Computed values

Within PBEsol on HSE06 geometries, the Sn(Hf)–N(i) pair in m-hafnium oxide (charge +2, spin 1/2, about C1 symmetry, nucleus: O with 4 Hf at 2.08 to 2.25 Å, 2.41 Å from the atom with the most spin) is found to have a ¹⁷O A_iso of -11.5 MHz, a uniaxial hyperfine constant b of the oxygen-17 nucleus (A∥ = a + 2b) of -3.79 MHz, an e²qQ/h for ¹⁷O of -1.07 MHz and a Voronoi atomic spin population ρ of 0.023 electrons. Within PBEsol on r2SCAN geometries, an extra Pt atom in amorphous Ta2N (relaxed from the largest voids, mean over sites) (remark: the same calculation in r2SCAN missed its lab check; a learned potential made the glass; other atoms move most in some hops; some hops don't start from their lowest state; an estimate, as the glass settled further at some sites; single hops understate the barrier to diffusion) is found to have a solution energy at the saddle point of the lowest-barrier hop, relative to bulk Pt of 1.21 eV.